Formula & Case & Theory & Remark & Transition level above valence band of amorphous In3GaZn2O8 (+1/0) [eV] \\
\hline
O vacancy with added N near the amorphous HfO2/amorphous In3GaZn2O8 interface & 0.5 Å into the amorphous In3GaZn2O8 from interface 2 & r²SCAN & one site in one model; one charge is only metastable; the glass itself may hold the carrier; the same calculation in HSE06 missed its lab check & 1.24 \\
O vacancy with added N near the amorphous Al2O3/amorphous In3GaZn2O8 interface & 2.6 Å into the amorphous In3GaZn2O8 from interface 1 & r²SCAN & one site in one model; one charge is only metastable; the glass itself may hold the carrier; the same calculation in HSE06 missed its lab check & -0.01 \\